The (11$\bar{2}$0) surface plane of La$_{4}$N$_{2}$O [R$\bar{3}$m, rhombohedral] (thickness t = 9.1 Å) was studied in vdW-DF-cx, where its density of states within about 0.2 eV of the Fermi level equals 0.571 states/eV per atom.
The (0 0 1) surface plane of Ca$_{5}$Pd$_{2}$ [C2/c, monoclinic] (thickness t = 11.3 Å) was studied in r²SCAN+D3(BJ)-ATM, where its density of states within about 0.2 eV of the Fermi level equals 0.591 states/eV per atom.
Within DFT-LDA, a two-dimensional crystal of HfZrS$_{2}$Te$_{2}$ [C2/m, monoclinic] (1 monolayer) is found to have a density of states within about 0.2 eV of the Fermi level of 0.146 states/eV per atom.
Within r²SCAN, the (100) surface of Hf5NbIn2 [I4/mmm] (6.5 Å film) is found to have a density of states within about 0.2 eV of the Fermi level of 1.029 states/eV per atom.